Calculated properties

At the DFT (PBE) level, Mg3La3TlGa2 (P-6, hexagonal) shows a volume per atom of 27 Å3/atom. At the MACE-MPA-0 (machine-learned potential) level, BeCdNF (P3m1, trigonal) (at a pressure of 5 GPa) shows a volume per atom of 13 Å3/atom. At the DFT (PBE) level, PbSi5Ge6 (P3m1) shows a volume per atom of 24 Å3/atom. At the PET-OMat-S (machine-learned potential) level, RhCo (Pm-3m, cubic) shows a volume per atom of 13 Å3/atom. At the DFT (PBE) level, Sc2Mn21C6 (Fm-3m, cubic) shows a volume per atom of 10 Å3/atom. At the DFT (PBEsol) level, In2BAlN4 (I-4) shows a volume per atom of 11 Å3/atom. According to PET-OMat-S (machine-learned potential), PtHg3Se3Te (P4/mmm, tetragonal) has a volume per atom of 24 Å3/atom. At the GFN1-xTB (tight binding) level, Si5Ge3 (P-43m) shows a volume per atom of 23 Å3/atom.